Calculated properties

## GdVxAl1−xO3 (x = 0.875) in No. 62, randomly mixed alloy
r2SCAN+U results
average sphere-integrated spin moment magnitude per Gd atom: 6.84 μB
average sphere-integrated spin moment magnitude per V atom: 1.50 μB

## HgZnTe2 in No. 115, interstitial H atom (H_i)
r2SCAN+rVV10 with HSE06 band edges results
remark: further charges may be stable
(+1/−1) defect level above the top of the valence band: 0.87 eV
(+1/−1) defect level below the bottom of the conduction band: 0.10 eV

## beta-Ga2O3, S–S defect pair (S_O–S_O)
r²SCAN results
metastable (+3/+2) defect level above the top of the valence band: -0.27 eV
metastable (+2/+1) defect level above the top of the valence band: 1.47 eV
metastable (+1/0) defect level above the top of the valence band: 1.02 eV

## BaIr2Si9 in No. 15, (111) surface plane, top layer BaSi, then 4 Si
r²SCAN results
surface formation energy: 1.19 J/m^2